DFT results

At the PBEsol level, MnRh6Al5(010) (space group Cmmm, No. 65) (t_film = 6.3 Å) shows a work function of 4.89 eV.
According to SCAN+rVV10, the (10-11) surface of AlB2 (space group P6/mmm) (14.2 Å film) has a work function of 4.39 eV.
At the HSE06 level, Mg3Zn2 (space group Immm, No. 71) shows a D(E) averaged from about 0.2 eV below to about 0.2 eV above E_F of 0.267 states/eV per atom.
At the optB88-vdW level, neutral zirconium on the antimony site (9-fold site) in Zr2GaSb3 (space group P-4m2, No. 115) (24-atom host supercell, chemical potentials taken from the elemental phases) (remark: doubtful: it includes the strain energy of another functional's geometry) shows an E_form of 2.49 eV.
At the r²SCAN level, Ba3CaMg(001) (space group Cmcm, No. 63) (t_film = 12.5 Å) shows a work function of 2.45 eV.
According to HSE06, a neutral zinc vacancy in ZnInGeN3 (space group P21, No. 4) (36 atoms per supercell) has a computed energy gap between occupied and unoccupied states of 1.157 eV, a net spin magnetization integrated over the cell of 2 Bohr magnetons and a largest atomic spin magnetic moment of 0.667 Bohr magnetons.
At the PBEsol level, substitutional hafnium on the titanium site in TiTa5Al2C4 (space group P3m1, No. 156) (1 out of 4) shows a D(E) averaged from about 0.4 eV below to about 0.4 eV above E_F of 0.289 states/eV per atom.
According to rVV10, substitutional chlorine on the selenium site (site 4 of 4) in VMo2NbSe8 (space group P-6m2, No. 187) (1 out of 24) (remark: doubtful) has a substitution energy of -1.17 eV.
According to LDA, substitutional palladium on the antimony site (5-fold site) in stibnite Sb2S3 (1 out of 16) has a net spin magnetization integrated over the cell of 1 Bohr magnetons and a largest atomic spin magnetic moment of 0.302 Bohr magnetons.
According to PET-OMat-S (machine-learned potential), Fe3Co2Pt4 (space group C2/m, No. 12) (remark: without LO-TO splitting) has a highest optical phonon frequency at Γ of 269 cm⁻¹.
At the mBEEF level, RuIr3 (space group P4/mmm) shows a D(E) averaged from about 0.2 eV below to about 0.2 eV above E_F of 0.890 states/eV per atom and a Fermi velocity averaged over the Fermi surface of 6.479 10⁵ m/s.
According to PET-OMAD-S (machine-learned potential), a neutral Ag-on-La antisite in MgLaAgSi2 (space group I-4m2) (25-atom cell, from the pure elements) has an E_form of 3.48 eV.
At the r²SCAN+D3(BJ) level, SrCa2Cu9(100) (space group C2/m, No. 12) (t_film = 12.6 Å) shows a work function of 3.25 eV.
According to HSE06, Au4Cu(101) (space group I4/mmm, No. 139) (t_film = 11.3 Å) (remark: doubtful: it includes the strain energy of another functional's geometry) has a surface formation energy of 1.11 J/m2. Experimentally, Cu0.2Au0.8 (alloy) has a mean surface energy of 1.14 J/m² (1123 K).
According to r²SCAN+rVV10, Sr2PbSnO6 (space group P21/c, No. 14) has a ΔE_f of -2.28 eV/atom.
At the PET-MAD-S 1.6 (machine-learned potential) level, Cd2SnGeP4(100) (space group I-4, No. 82) (t_film = 11.6 Å) shows a surface formation energy of 0.80 J/m2.
According to HISS, BaCoTe2O8(100) (space group C2/m, No. 12) (t_film = 12.7 Å) has a CBM depth below vacuum of 4.37 eV.
At the HSE06+D3(BJ) level, substitutional selenium on the chlorine site in Y2H2ClI3 (space group P3m1, No. 156) (1 out of 4) (remark: doubtful: the cell isn't fully relaxed) shows a computed width of the largest electronic gap close to E_F of 2.990 eV, a computed energy gap between occupied and unoccupied states of 0.434 eV, a net spin magnetization integrated over the cell of 1 Bohr magnetons and a largest atomic spin magnetic moment of 0.548 Bohr magnetons.
At the HSE06 level, MgZrRh(100) (space group P4/nmm, No. 129) (t_film = 16.2 Å) shows a work function of 3.89 eV.
At the r²SCAN level, a neutral P vacancy (site 3 of 3) in Ga8NP7 (space group R3) (32-atom cell) shows an avg. 1NN radial relaxation around the defect (+ outward, − inward) of -0.005 Å and a greatest distance moved by any host atom of 0.782 Å.
At the r²SCAN+SOC level, Ti2As(001) (space group Pnma, No. 62) (t_film = 4.1 Å) shows a work function of 4.05 eV.
According to LDA, Cu2PdCo4Pt (space group P4/mmm, No. 123) has a net spin moment of 0.91 μB per atom.
According to PBEsol, neutral boron in an interstitial position in Ti5Se8 (space group C2/m, No. 12) (supercell size: 26 atoms, chemical potential limit: Se-rich) has an E_form of 1.89 eV.
According to PBEsol, MnAu4Ag(101) (space group P4/mmm, No. 123) (t_film = 9.4 Å) (remark: not the ground state; doubtful) has a D(E) averaged from about 0.2 eV below to about 0.2 eV above E_F of 0.384 states/eV per atom and a DOS spin polarization near E_F of -21.81 %.
According to PBEsol, Ba2CaRuO6(110) (space group Fm-3m, No. 225) (t_film = 5.9 Å) (remark: not the ground state) has a net spin moment of 0.20 μB per atom.
At the HISS level, an atomically thin sheet of HfTiS4 (space group C2/m, No. 12) (layer count 3) shows an E_vac − E_VBM of 7.03 eV.
At the HSE06 level, substitutional silver on the lithium site (site 2 of 2) in hexagonal LiO (space group P63/mmc, No. 194) (1 out of 16) shows a substitution energy of 6.02 eV.
According to MACE-MPA-0 (machine-learned potential), a neutral scandium vacancy (site 2 of 3) in YSc5N6 (space group P4/mmm, No. 123) (48-atom host supercell, chemical potentials taken from the elemental phases) has an E_form of 8.01 eV.
At the rev-vdW-DF2 level, substitutional iron on the arsenic site (6-fold site) in monoclinic As2Te3 (1 out of 12) (remark: doubtful) shows a substitution energy of 0.21 eV.
At the LDA level, W3RuIr2 (space group P4/mmm, No. 123) shows a D(E) averaged from about 0.2 eV below to about 0.2 eV above E_F of 0.661 states/eV per atom.
At the r²SCAN+SOC level, BaScAuTe3(001) (space group P21/m, No. 11) (t_film = 9.6 Å) (remark: doubtful: it includes the strain energy of another functional's geometry) shows a surface formation energy of 0.27 J/m2.
According to PBEsol, V3Ru2Fe2 (space group R-3m) has a lowest zone-center optical phonon frequency (negative if imaginary) of 138.5 cm⁻¹.